Calculated properties

gaseous PhCF3, name: trifluoromethylbenzene
functional: binary-encounter-Bethe (BEB) theory on G0W0 levels//ωB97X-D3(BJ)
remark: not checked against measurements
total cross section for ionization by electron impact at 70 eV: 17.4 Å²
total cross section for ionization by electron impact at 100 eV: 17.6 Å²
total cross section for ionization by electron impact at 200 eV: 14.8 Å²
total cross section for ionization by electron impact at 500 eV: 9.11 Å²
total cross section for ionization by electron impact at 1000 eV: 5.64 Å²

gaseous TaCl4(Me-amd), name: tetrachloro(N,N'-dimethylacetamidinato)tantalum
functional: binary-encounter-Bethe (BEB) theory on Hartree-Fock orbitals with an ωB97M-V threshold
remark: not checked against measurements
total cross section for ionization by electron impact at 70 eV: 28.9 Å²
total cross section for ionization by electron impact at 100 eV: 28.2 Å²
total cross section for ionization by electron impact at 200 eV: 22.4 Å²
total cross section for ionization by electron impact at 500 eV: 13.1 Å²
total cross section for ionization by electron impact at 1000 eV: 7.95 Å²